Computed values

## CoCuC8N12 [Cmmm]
r2SCAN+rVV10 results
remark: not the ground state
average distance from Co to its 4 nearest neighbors: 1.895 Å

## Ca3Mn2CoRu3P6 [F222]
GGA-PBEsol results
average distance from Co to its 4 nearest neighbors: 2.302 Å

## zirconium cobalt nickel silicide Zr4Co3NiSi4 [Pm]
r²SCAN results
average distance from Co to its 4 nearest neighbors: 2.369 Å
average distance from Ni to its 4 nearest neighbors: 2.395 Å